DFT results

Within r²SCAN+rVV10, the reaction SiH2I2(g) → SiH2I* + I* (dissociative adsorption) at the two atoms of one dimer (bare Si and bare Si) on otherwise Cl-saturated Si(001)(2×1) (A = 2.36 nm² per surface cell) is found to have a ZPE correction to the activation barrier, relative to the adsorbed state of -0.01 eV, a ZPE correction to the transition state energy, referenced to the separated reactants of 0.00 eV, a ZPE correction to the adsorption energy of the unreacted adsorbed state of 0.01 eV and a change in zero-point energy from the separated reactants to the product of 0.04 eV.
The etch step (*O)2SiF2 + HCl(g) → (*O)SiClF2 + *OH (HCl breaking the Si-O back bond; once the site has reacted with 1 HF) on α-cristobalite SiO2(101) with 4.9 F per nm² (1.63 nm² cell) was studied in r²SCAN+rVV10, where its zero-point energy correction to the barrier relative to the adsorbed reactant equals -0.01 eV, its zero-point energy correction to the TS energy with respect to the isolated reactants equals 0.01 eV, its zero-point energy correction to the adsorption energy prior to reaction equals 0.03 eV and its ΔZPE_rxn (separated reactants → product) equals 0.13 eV.